DFT results

Ga4Al2N3As3 [P3m1], -3% biaxial strain in the (0001) plane by LDA -> DOS within ~0.4 eV of E_F 0.140 states/eV per atom, E(ε) − E(0) 17.39 meV/atom, mean in-plane stress σ_∥ (positive = tensile) -5.700 GPa
Al₉Fe₂Ba [P6/mmm], -1% biaxial strain in the (0001) plane by MS2 (remark: doubtful) -> DOS within ~0.4 eV of E_F 0.512 states/eV per atom
Ti3Mo2CrN6 [P3m1], on the lattice of Hf3Mo2CrN6 by PBEsol -> DOS within ~0.4 eV of E_F 0.520 states/eV per atom, spin polarisation in the vicinity of the Fermi level 6.79 %, max. atomic spin moment m_s 1.715 Bohr magnetons
ordered PtGe₀.₂₅Si₀.₇₅ [Pmn2₁], +2.4% biaxial strain in the (010) plane by PBEsol -> DOS within ~0.4 eV of E_F 0.259 states/eV per atom, E(ε) − E(0) 13.49 meV/atom, mean in-plane stress σ_∥ (positive = tensile) 5.750 GPa
ZrMo₂N₃ [P3̄m1] by PBE -> DOS within ~0.4 eV of E_F 0.552 states/eV per atom
GeTaCSn [P3m1], at 6 GPa by r2SCAN -> DOS within ~0.4 eV of E_F 0.439 states/eV per atom
NbNaOH₃ [P1̄] by r2SCAN -> DOS within ~0.4 eV of E_F 0.135 states/eV per atom
monoclinic Nb6C5 [C2/m], +4.5% biaxial strain in the (010) plane, other dimensions held by optB88-vdW -> DOS within ~0.4 eV of E_F 0.370 states/eV per atom
In3SbBi2 [Pmm2], +1% biaxial strain in the (001) plane by PBEsol (remark: doubtful) -> DOS within ~0.4 eV of E_F 0.311 states/eV per atom
FeHf [P6̄m2] by r2SCAN+rVV10 -> DOS within ~0.4 eV of E_F 0.577 states/eV per atom, max. atomic spin moment m_s 2.227 Bohr magnetons
ordered Ta₅Ge₁.₅Si₁.₅ [Fmm2], +0.8% uniaxial strain along [100] by PBEsol -> DOS within ~0.4 eV of E_F 0.378 states/eV per atom
Zr₂Pb₃Se₇ [I4/mmm], on the lattice of Pb3Zr2S7 by PBE -> DOS within ~0.4 eV of E_F 0.263 states/eV per atom
ZrSnSe₃Te [P2₁/m] by MS2 -> DOS within ~0.4 eV of E_F 0.234 states/eV per atom
Ta3Nb3C2N4 [Pm], -1.5% biaxial strain in the (010) plane, other dimensions held by PBE -> DOS within ~0.4 eV of E_F 0.237 states/eV per atom, E(ε) − E(0) 11.94 meV/atom, mean in-plane stress σ_∥ (positive = tensile) -10.93 GPa
Ga2Al4N3Sb3 [P3m1], at 0.5 GPa by r2SCAN+rVV10 -> DOS within ~0.4 eV of E_F 0.265 states/eV per atom
Nb₂Sr₃S₇ [C2/m] by PBEsol (remark: doubtful) -> DOS within ~0.4 eV of E_F 0.272 states/eV per atom